When Ba1 Br4 Pb1 (Pmc21, #26) is calculated with HSE06, the calculated least direct gap is 4.11 eV. When Mn1 O4 Re1 (P-1, #2) is calculated with r2SCAN, the energy of formation is -1.84 eV/atom. When Cs1 Sb3 Zn4 (P4/mmm, #123) is calculated with r2SCAN, the net moment is 0.00 μB/atom. We ran r2SCAN on Ag5 Hf2 Zr2 (I4/mmm, #139) (spin-restricted) and found that its shear modulus is 43 GPa and its Young's modulus is 113 GPa. We ran r2SCAN+rVV10 on Sn(BH4)2 (C2) and found that its net moment is 0.00 μB/atom. We ran r2SCAN+U+V on iron carbonate (C2/c, #15) and found that its mean U by linear response in r2SCAN is 6.52 eV and its mean V to the ligands by linear response in r2SCAN is 0.80 eV. When CrNbF6 (P-1) is calculated with r2SCAN+U, the calculated least direct gap is 1.00 eV. When I2 O4 Si1 Sr3 (C2/c, #15) is calculated with PBE, the density is 4.31 g/cm³, the energy above competing phases is -8 meV/atom and the cohesive energy is 5.09 eV/atom.